DFT results

Formula & Case & Functional & Remark & lg(k/s⁻¹) at 200 °C & lg(k/s⁻¹) at 300 °C & lg(k/s⁻¹) at 400 °C \\
\hline
C out-diffusion at the stepped Ru(10$\bar{1}$5) surface & 1.0 × 10¹⁴ C atoms/cm², migration from the most favorable site 2.15–4.3 Å deep to the most favorable one no deeper than 2.15 Å & RPBE + harmonic transition-state theory on rescaled rev-vdW-DF2 geometries and vibrations & the same calculation in rev-vdW-DF2 missed its lab check & -3.1 & -0.3 & 1.7 \\